crystal & symmetry & system & method & remark & result \\
\hline
MgRhF6 & R-3 & (10-11) surface, ending in half a plane of Mg over F, from the bulk band edges & DFT-r2SCAN & - & E_vac − E_VBM 8.1 eV \\
tetragonal Ga2TeS4 & I4/m & N-on-S substitution & r2SCAN+rVV10 with HSE06 band edges & further charges may be stable & ε(0/-) − E_v 0.67 eV; E_c − ε(0/-) 1.92 eV \\
β-Li3BN2 & - & H in an interstitial position & DFT-HSE06 & - & ε(+/-) − E_v 2.68 eV; E_c − ε(+/-) 2.02 eV \\
monoclinic Na2CuV2O4F6·2H2O(100) surface & P21/c & F-terminated, with Na beneath & DFT-r2SCAN & - & sphere-integrated magnetic moment of the topmost copper atoms 0.71 Bohr magnetons \\
low quartz (SiO2) & - & As-on-Si substitution complexed with a C-on-O substitution & DFT-r2SCAN & As_Si–C_O(+4) may not be converged; As_Si–C_O can rearrange into a lower defect; the host may rearrange around As_Si–C_O(+4) & metastable ε(4+/3+) − E_v -0.20 eV \\
monoclinic V2FeAg3O8(11-4) surface & C2/c & O-terminated, with O and O beneath & r2SCAN+U & - & calculated surface band gap 1.79 eV \\
orthorhombic Pd2Mn(001) surface & Pnma & Pd-terminated, with Mn beneath & DFT-r2SCAN & - & work function Φ 4.2 eV \\
rhombohedral Co3NiO8 & R-3m & - & r2SCAN+U+rVV10 & - & exfoliation energy normalised by in-plane area 22.5 meV/Å^2; exfoliation energy per atom 51 meV/atom; IE (monolayer) 8.75 eV; depth of the monolayer conduction band minimum below the vacuum level 7.22 eV \\